Relaxed structures from a DFT study of Ir on Si's site at the 90° Shockley partial in Si (Fd-3m)

They can include metastable forms and reference structures, such as a clean host or a free molecule. Learned potentials proposed many of the starting structures, and made any amorphous part.

The defect in the dipole's cell (IrSi575, net moment 1 μB), relaxed in r2SCAN:
576
Lattice="18.8433 -18.9121 -0.0004 21.0148 18.9121 -0.0003 0 0 15.3992" pbc="T T T"
Si 23.084 -12.989 0.046
Si 18.672 -12.199 0.043
Si 25.256 -12.155 0.038
Si 11.931 -9.846 0.035
Si 18.641 -9.839 -0.001
Si 14.17 -9.046 0.002
Si 9.706 -5.786 0.049
Si 30.72 5.8 0.046
Si 26.256 9.059 0.001
Si 21.786 9.852 -0.001
Si 28.495 9.86 0.034
Si 15.169 12.164 0.038
Si 21.753 12.213 0.044
Si 17.339 13.003 0.05
Si 21.007 -16.149 0.107
Si 16.554 -15.347 0.097
Si 16.456 -12.987 0.051
Si 7.475 -6.653 0.054
Si 9.696 -3.369 0.07
Si 31.77 -2.886 0.132
Si 5.065 -2.746 0.113
Si 35.357 2.758 0.111
Si 8.647 2.9 0.13
Si 30.73 3.385 0.064
Si 4.34 3.57 0.105
Si 32.95 6.667 0.053
Si 23.968 13 0.052
Si 17.22 15.354 0.118
Si 23.868 15.36 0.099
Si 19.402 16.161 0.115
Si 37.942 -0.391 0.199
Si 2.479 0.405 0.199
Si 4.737 -0.39 0.265
Si 35.686 0.402 0.263
Si 31.333 -0.605 0.521
Si 9.09 0.622 0.535
Si 29.052 -0.573 1.372
Si 11.361 0.63 1.423
Si 28.622 -2.837 1.666
Si 15.746 -0.394 1.688
Si 22.42 -0.385 1.746
Si 18.009 0.396 1.748
Si 24.683 0.404 1.684
Si 26.38 -5.919 1.844
Si 26.426 -3.586 1.795
Si 13.15 -3.472 1.823
Si 19.907 -3.539 1.823
Si 15.451 -2.739 1.817
Si 22.145 -2.734 1.812
Si 18.288 2.745 1.812
Si 24.976 2.75 1.813
Si 11.777 2.912 1.784
Si 27.277 3.482 1.818
Si 13.991 3.599 1.801
Si 20.524 3.551 1.822
Si 14.053 5.938 1.843
Si 15.295 -9.838 1.931
Si 21.951 -9.841 1.919
Si 28.521 -9.791 1.867
Si 17.527 -9.053 1.918
Si 24.147 -9.031 1.908
Si 17.562 -6.69 1.875
Si 24.173 -6.688 1.866
Si 30.722 -6.741 1.894
Si 13.086 -5.852 1.88
Si 19.795 -5.898 1.865
Si 20.632 5.911 1.864
Si 27.339 5.863 1.877
Si 16.26 6.704 1.865
Si 22.865 6.702 1.873
Si 9.687 6.804 1.862
Si 16.282 9.048 1.909
Si 22.899 9.065 1.918
Si 11.893 9.84 1.881
Si 25.13 9.849 1.93
Si 18.477 9.855 1.919
Si 17.694 -16.14 2.03
Si 19.892 -15.347 2.023
Si 13.09 -13.018 1.983
Si 19.787 -12.991 1.974
Si 15.317 -12.209 1.97
Si 21.985 -12.195 1.965
Si 10.815 -9.024 1.961
Si 10.828 -6.619 1.962
Si 32.919 -5.996 1.969
Si 6.318 -5.884 1.985
Si 6.244 -3.512 2.025
Si 8.465 -2.647 2.032
Si 31.953 2.653 2.029
Si 5.439 2.772 2.04
Si 34.176 3.52 2.022
Si 7.567 3.665 2.043
Si 7.509 5.997 1.969
Si 29.597 6.63 1.959
Si 29.61 9.035 1.96
Si 18.44 12.209 1.967
Si 25.106 12.22 1.971
Si 20.637 13.005 1.975
Si 20.529 15.361 2.025
Si 22.727 16.154 2.031
Si 32.807 -3.677 2.057
Si 34.945 -2.765 2.056
Si 1.408 -0.397 2.118
Si 39.014 0.411 2.117
Si 34.614 -0.414 2.209
Si 5.805 0.424 2.214
Si 8.085 -0.309 2.394
Si 32.336 0.312 2.387
Si 12.375 -0.302 3.418
Si 28.052 0.305 3.398
Ir 29.583 -3.669 3.629
Si 25.759 -0.399 3.584
Si 14.669 0.408 3.588
Si 16.555 -3.537 3.747
Si 23.216 -3.527 3.741
Si 18.818 -2.749 3.743
Si 25.442 -2.742 3.721
Si 12.025 -2.644 3.74
Si 19.086 -0.398 3.679
Si 21.342 0.41 3.677
Si 28.4 2.646 3.736
Si 14.999 2.752 3.717
Si 21.611 2.761 3.742
Si 17.222 3.54 3.74
Si 23.873 3.549 3.744
Si 10.774 3.76 3.735
Si 18.64 -9.84 3.848
Si 25.24 -9.805 3.837
Si 20.855 -9.046 3.838
Si 27.443 -9.022 3.794
Si 14.199 -6.666 3.809
Si 20.889 -6.687 3.794
Si 27.454 -6.688 3.779
Si 16.454 -5.9 3.794
Si 23.104 -5.884 3.785
Si 29.672 -5.936 3.834
Si 17.325 5.897 3.784
Si 23.972 5.912 3.792
Si 10.78 6.065 3.774
Si 12.997 6.746 3.771
Si 19.54 6.701 3.794
Si 26.227 6.677 3.806
Si 13 9.068 3.794
Si 19.571 9.059 3.838
Si 15.199 9.834 3.84
Si 21.786 9.853 3.848
Si 16.553 -15.349 3.946
Si 16.455 -12.988 3.901
Si 23.089 -12.982 3.896
Si 18.671 -12.2 3.892
Si 25.263 -12.144 3.887
Si 11.93 -9.848 3.885
Si 14.169 -9.047 3.851
Si 7.475 -6.654 3.904
Si 9.706 -5.786 3.899
Si 9.696 -3.369 3.92
Si 30.725 3.379 3.916
Si 30.718 5.796 3.896
Si 32.949 6.664 3.903
Si 26.256 9.058 3.85
Si 28.495 9.859 3.884
Si 15.169 12.167 3.894
Si 21.753 12.213 3.893
Si 17.34 13.001 3.899
Si 23.968 13.001 3.901
Si 23.868 15.361 3.947
Si 21.009 -16.146 3.956
Si 31.705 -2.959 4.019
Si 5.065 -2.746 3.962
Si 37.941 -0.392 4.047
Si 2.481 0.407 4.048
Si 35.356 2.756 3.959
Si 8.647 2.9 3.979
Si 4.343 3.575 3.954
Si 17.231 15.353 3.955
Si 19.409 16.163 3.956
Si 4.738 -0.39 4.114
Si 35.682 0.399 4.111
Si 31.337 -0.643 4.365
Si 9.09 0.621 4.384
Si 29.068 -0.678 5.225
Si 11.361 0.63 5.273
Si 15.746 -0.394 5.537
Si 24.679 0.404 5.532
Si 26.464 -3.608 5.641
Si 28.713 -2.991 5.618
Si 22.417 -0.385 5.596
Si 18.009 0.396 5.598
Si 11.777 2.912 5.634
Si 13.991 3.599 5.65
Si 28.523 -9.793 5.717
Si 30.746 -6.788 5.733
Si 17.561 -6.69 5.724
Si 24.161 -6.698 5.716
Si 13.086 -5.852 5.729
Si 19.794 -5.899 5.714
Si 26.365 -5.936 5.698
Si 13.15 -3.471 5.673
Si 19.905 -3.54 5.672
Si 15.451 -2.739 5.665
Si 22.142 -2.734 5.658
Si 18.287 2.745 5.661
Si 24.975 2.749 5.662
Si 27.276 3.48 5.665
Si 20.524 3.551 5.671
Si 14.053 5.938 5.691
Si 20.632 5.911 5.714
Si 27.339 5.861 5.726
Si 16.26 6.703 5.714
Si 22.865 6.702 5.722
Si 9.687 6.802 5.71
Si 11.907 9.805 5.721
Si 13.089 -13.021 5.833
Si 19.786 -12.993 5.823
Si 15.317 -12.211 5.82
Si 21.983 -12.198 5.814
Si 15.294 -9.839 5.781
Si 21.947 -9.845 5.767
Si 17.526 -9.054 5.768
Si 10.815 -9.024 5.81
Si 24.143 -9.039 5.757
Si 10.828 -6.619 5.812
Si 32.925 -5.992 5.832
Si 6.318 -5.884 5.834
Si 7.508 5.996 5.818
Si 29.597 6.629 5.809
Si 16.283 9.046 5.759
Si 29.61 9.034 5.81
Si 22.898 9.065 5.767
Si 25.13 9.85 5.779
Si 18.478 9.855 5.768
Si 18.441 12.209 5.817
Si 25.106 12.221 5.82
Si 20.638 13.005 5.824
Si 17.693 -16.141 5.878
Si 19.891 -15.348 5.873
Si 32.862 -3.664 5.913
Si 6.244 -3.512 5.874
Si 34.987 -2.758 5.892
Si 8.465 -2.647 5.881
Si 31.955 2.647 5.872
Si 5.439 2.771 5.89
Si 34.177 3.517 5.871
Si 7.567 3.664 5.891
Si 20.528 15.361 5.872
Si 22.726 16.155 5.879
Si 1.408 -0.397 5.966
Si 39.013 0.411 5.965
Si 34.616 -0.414 6.062
Si 5.805 0.424 6.063
Si 8.085 -0.309 6.244
Si 32.331 0.302 6.231
Si 28.051 0.287 7.236
Si 12.375 -0.302 7.268
Si 25.756 -0.402 7.429
Si 14.669 0.408 7.437
Si 19.085 -0.398 7.529
Si 21.34 0.41 7.527
Si 27.424 -9.05 7.645
Si 20.885 -6.688 7.645
Si 27.427 -6.732 7.627
Si 29.649 -6.064 7.644
Si 16.454 -5.9 7.644
Si 23.1 -5.885 7.634
Si 29.663 -3.761 7.611
Si 16.554 -3.537 7.597
Si 23.216 -3.53 7.582
Si 18.816 -2.749 7.592
Si 25.444 -2.744 7.555
Si 12.025 -2.644 7.59
Si 28.402 2.639 7.574
Si 14.998 2.752 7.566
Si 21.61 2.761 7.592
Si 17.221 3.54 7.59
Si 23.872 3.549 7.593
Si 10.774 3.76 7.585
Si 17.325 5.896 7.634
Si 23.971 5.912 7.642
Si 10.78 6.065 7.623
Si 13 6.739 7.624
Si 19.539 6.701 7.643
Si 13.006 9.059 7.649
Si 23.083 -12.991 7.746
Si 18.671 -12.2 7.742
Si 25.256 -12.158 7.738
Si 11.93 -9.849 7.734
Si 18.64 -9.84 7.698
Si 25.226 -9.824 7.688
Si 14.169 -9.047 7.701
Si 20.855 -9.047 7.687
Si 14.199 -6.666 7.658
Si 9.706 -5.786 7.748
Si 30.718 5.792 7.744
Si 26.226 6.678 7.654
Si 19.571 9.059 7.688
Si 26.255 9.059 7.699
Si 15.203 9.83 7.692
Si 21.786 9.853 7.697
Si 28.495 9.859 7.733
Si 15.178 12.162 7.748
Si 21.753 12.214 7.743
Si 21.006 -16.15 7.806
Si 16.554 -15.348 7.796
Si 16.456 -12.988 7.75
Si 7.475 -6.653 7.754
Si 9.695 -3.369 7.769
Si 31.784 -2.891 7.845
Si 5.064 -2.746 7.812
Si 35.358 2.758 7.81
Si 8.648 2.9 7.829
Si 30.728 3.373 7.762
Si 4.339 3.569 7.804
Si 32.949 6.663 7.752
Si 17.346 13.002 7.751
Si 23.968 13.002 7.75
Si 17.242 15.354 7.809
Si 23.867 15.361 7.796
Si 19.417 16.163 7.807
Si 37.943 -0.392 7.897
Si 2.479 0.404 7.898
Si 4.737 -0.39 7.964
Si 35.685 0.402 7.962
Si 31.335 -0.611 8.231
Si 9.09 0.621 8.234
Si 29.061 -0.617 9.107
Si 11.361 0.63 9.123
Si 15.745 -0.392 9.387
Si 22.418 -0.385 9.444
Si 18.008 0.396 9.447
Si 24.681 0.404 9.379
Si 26.371 -5.925 9.544
Si 26.436 -3.587 9.497
Si 13.149 -3.471 9.523
Si 19.906 -3.539 9.519
Si 28.646 -2.893 9.485
Si 15.45 -2.738 9.515
Si 22.145 -2.734 9.503
Si 18.287 2.745 9.511
Si 24.976 2.75 9.51
Si 11.777 2.912 9.484
Si 27.278 3.478 9.508
Si 13.992 3.597 9.501
Si 20.523 3.552 9.521
Si 14.055 5.935 9.544
Si 15.295 -9.837 9.63
Si 21.948 -9.843 9.618
Si 28.522 -9.799 9.567
Si 17.527 -9.053 9.618
Si 24.144 -9.036 9.607
Si 30.743 -6.796 9.577
Si 17.561 -6.689 9.574
Si 24.165 -6.692 9.564
Si 13.086 -5.852 9.579
Si 19.794 -5.898 9.564
Si 20.631 5.911 9.564
Si 27.34 5.861 9.57
Si 16.261 6.702 9.566
Si 22.864 6.703 9.571
Si 9.687 6.797 9.561
Si 16.284 9.045 9.612
Si 22.898 9.066 9.617
Si 11.907 9.802 9.572
Si 18.479 9.854 9.62
Si 25.129 9.852 9.628
Si 17.694 -16.141 9.729
Si 19.891 -15.348 9.723
Si 13.092 -13.015 9.683
Si 19.786 -12.992 9.673
Si 15.319 -12.208 9.67
Si 21.984 -12.197 9.664
Si 10.815 -9.024 9.66
Si 10.828 -6.619 9.661
Si 32.92 -5.984 9.673
Si 6.318 -5.884 9.684
Si 6.242 -3.511 9.724
Si 34.992 -2.757 9.745
Si 8.464 -2.647 9.731
Si 31.959 2.659 9.726
Si 5.437 2.77 9.74
Si 34.18 3.524 9.721
Si 7.566 3.661 9.742
Si 7.508 5.992 9.669
Si 29.597 6.628 9.657
Si 29.611 9.034 9.658
Si 18.444 12.209 9.669
Si 25.105 12.222 9.669
Si 20.64 13.005 9.675
Si 20.533 15.36 9.725
Si 22.73 16.154 9.73
Si 32.866 -3.652 9.754
Si 1.409 -0.398 9.817
Si 39.015 0.411 9.815
Si 34.62 -0.411 9.912
Si 5.804 0.423 9.913
Si 8.085 -0.309 10.093
Si 32.34 0.323 10.087
Si 12.375 -0.302 11.118
Si 28.047 0.322 11.098
Si 25.755 -0.393 11.281
Si 14.669 0.409 11.289
Si 29.657 -3.747 11.416
Si 16.555 -3.537 11.445
Si 23.203 -3.528 11.436
Si 18.817 -2.749 11.44
Si 25.424 -2.736 11.41
Si 12.026 -2.644 11.44
Si 19.085 -0.398 11.378
Si 21.34 0.411 11.375
Si 28.399 2.662 11.429
Si 14.998 2.753 11.419
Si 21.611 2.762 11.44
Si 17.222 3.539 11.441
Si 23.872 3.55 11.441
Si 10.774 3.758 11.435
Si 18.639 -9.84 11.548
Si 25.227 -9.823 11.537
Si 20.854 -9.047 11.537
Si 27.424 -9.048 11.493
Si 14.199 -6.665 11.509
Si 20.886 -6.688 11.494
Si 27.426 -6.728 11.474
Si 29.645 -6.051 11.483
Si 16.454 -5.899 11.494
Si 23.1 -5.884 11.484
Si 17.325 5.895 11.485
Si 23.971 5.913 11.49
Si 10.78 6.063 11.475
Si 13 6.739 11.475
Si 19.539 6.701 11.495
Si 26.225 6.681 11.499
Si 13.004 9.058 11.5
Si 19.572 9.059 11.54
Si 26.255 9.062 11.546
Si 15.2 9.834 11.54
Si 21.786 9.853 11.549
Si 16.555 -15.347 11.646
Si 16.456 -12.987 11.601
Si 23.083 -12.99 11.596
Si 18.671 -12.2 11.592
Si 25.256 -12.157 11.587
Si 11.931 -9.847 11.584
Si 14.17 -9.046 11.551
Si 7.475 -6.653 11.603
Si 9.706 -5.785 11.598
Si 9.695 -3.369 11.619
Si 30.73 3.382 11.614
Si 30.719 5.798 11.595
Si 32.95 6.666 11.602
Si 28.495 9.859 11.582
Si 15.17 12.168 11.593
Si 21.754 12.213 11.594
Si 17.343 13.002 11.599
Si 23.968 13.001 11.602
Si 23.866 15.36 11.65
Si 21.006 -16.15 11.656
Si 31.779 -2.886 11.683
Si 5.063 -2.747 11.664
Si 37.945 -0.392 11.747
Si 2.479 0.404 11.749
Si 35.358 2.759 11.66
Si 8.647 2.898 11.679
Si 4.339 3.569 11.654
Si 17.245 15.354 11.659
Si 19.419 16.163 11.659
Si 4.737 -0.391 11.815
Si 35.688 0.404 11.812
Si 31.337 -0.605 12.076
Si 9.09 0.62 12.085
Si 29.064 -0.607 12.95
Si 11.36 0.63 12.974
Si 15.746 -0.394 13.237
Si 24.677 0.41 13.229
Si 26.434 -3.583 13.343
Si 28.644 -2.889 13.291
Si 22.416 -0.382 13.294
Si 18.009 0.396 13.298
Si 11.776 2.912 13.335
Si 28.521 -9.796 13.417
Si 30.736 -6.784 13.423
Si 17.562 -6.689 13.424
Si 24.166 -6.691 13.414
Si 13.086 -5.852 13.429
Si 19.795 -5.898 13.415
Si 26.372 -5.921 13.392
Si 13.151 -3.471 13.372
Si 19.902 -3.539 13.371
Si 15.453 -2.739 13.365
Si 22.137 -2.731 13.356
Si 18.288 2.745 13.362
Si 24.974 2.756 13.36
Si 27.271 3.499 13.356
Si 13.99 3.601 13.354
Si 20.524 3.551 13.371
Si 14.052 5.941 13.399
Si 20.632 5.91 13.414
Si 27.337 5.876 13.42
Si 16.26 6.703 13.415
Si 22.866 6.701 13.422
Si 9.686 6.8 13.411
Si 11.904 9.813 13.42
Si 13.092 -13.015 13.533
Si 19.786 -12.991 13.523
Si 15.319 -12.207 13.52
Si 21.984 -12.196 13.514
Si 15.296 -9.836 13.481
Si 21.948 -9.842 13.467
Si 17.528 -9.052 13.468
Si 10.815 -9.022 13.51
Si 24.144 -9.035 13.457
Si 10.828 -6.618 13.511
Si 32.916 -5.979 13.522
Si 6.318 -5.885 13.534
Si 7.508 5.994 13.518
Si 29.597 6.633 13.507
Si 16.282 9.046 13.459
Si 29.611 9.037 13.509
Si 22.899 9.065 13.468
Si 25.131 9.849 13.479
Si 18.477 9.855 13.47
Si 18.44 12.21 13.518
Si 25.106 12.22 13.52
Si 20.637 13.005 13.525
Si 17.693 -16.141 13.58
Si 19.891 -15.347 13.573
Si 32.857 -3.648 13.598
Si 6.244 -3.512 13.574
Si 34.986 -2.758 13.592
Si 8.465 -2.647 13.581
Si 31.96 2.659 13.576
Si 5.438 2.77 13.59
Si 34.181 3.525 13.571
Si 7.567 3.662 13.592
Si 20.525 15.36 13.581
Si 22.724 16.153 13.584
Si 1.408 -0.398 13.668
Si 39.014 0.411 13.667
Si 34.622 -0.41 13.759
Si 5.804 0.423 13.763
Si 8.085 -0.309 13.944
Si 32.343 0.321 13.937
Si 28.042 0.354 14.925
Si 12.375 -0.303 14.968
Si 25.758 -0.386 15.128
Si 14.67 0.407 15.138
Si 29.65 -3.736 15.224
Si 19.086 -0.398 15.229
Si 21.341 0.41 15.227
Si 27.424 -9.044 15.342
Si 20.889 -6.687 15.345
Si 27.429 -6.724 15.322
Si 29.644 -6.038 15.334
Si 16.455 -5.9 15.344
Si 23.104 -5.882 15.334
Si 16.555 -3.537 15.297
Si 23.203 -3.526 15.284
Si 18.818 -2.749 15.294
Si 25.425 -2.73 15.255
Si 12.026 -2.645 15.29
Si 28.397 2.683 15.271
Si 14.999 2.751 15.267
Si 21.611 2.761 15.292
Si 17.222 3.54 15.29
Si 23.873 3.549 15.294
Si 10.774 3.761 15.285
Si 17.325 5.896 15.334
Si 23.972 5.912 15.342
Si 10.779 6.067 15.325
Si 19.54 6.7 15.344
Si 12.995 6.754 15.329
Si 25.228 -9.821 15.387
Si 20.856 -9.045 15.388
Si 14.2 -6.665 15.359
Si 26.226 6.678 15.355
Si 12.995 9.078 15.356
Si 19.572 9.059 15.388
Si 15.198 9.833 15.388
